{"formula": "Rb2CoSe2", "sg": "Ibam", "xc": "r²SCAN+rVV10", "ΔE to next VB (same spin) [eV]": 0.01}
{"formula": "CaMn2O6", "sg": "#12", "xc": "r²SCAN+U", "ΔE to next VB (same spin) [eV]": 0.21}
{"formula": "Tc2O3F2", "sg": "#2", "xc": "r²SCAN", "ΔE to next VB (same spin) [eV]": 0.00}
{"formula": "CeY2PuO8", "sg": "#47", "xc": "r²SCAN", "ΔE to next VB (same spin) [eV]": 0.04}
{"formula": "CuZnCoF6", "sg": "#15", "xc": "r²SCAN+U", "ΔE to next VB (same spin) [eV]": 0.00}
{"formula": "RbLiMnSe2", "sg": "I-4m2", "xc": "r²SCAN+rVV10", "ΔE to next VB (same spin) [eV]": 0.56}
{"formula": "KGd2AgS4", "sg": "#63", "xc": "r²SCAN", "ΔE to next VB (same spin) [eV]": 0.07}
{"formula": "LiMnVF6", "sg": "#102", "xc": "r²SCAN+U", "ΔE to next VB (same spin) [eV]": 0.00}
{"formula": "Ca3Cu2O4I2", "sg": "#139", "xc": "r²SCAN+rVV10", "ΔE to next VB (same spin) [eV]": 0.00}
{"formula": "Pu(HF2)F3", "sg": "#15", "xc": "r²SCAN+rVV10", "ΔE to next VB (same spin) [eV]": 0.20}
{"formula": "Li3Mn2TaS6", "sg": "#12", "xc": "r²SCAN", "ΔE to next VB (same spin) [eV]": 0.47}
{"formula": "CaCoTeO5", "sg": "#15", "xc": "r²SCAN+U", "ΔE to next VB (same spin) [eV]": 0.00}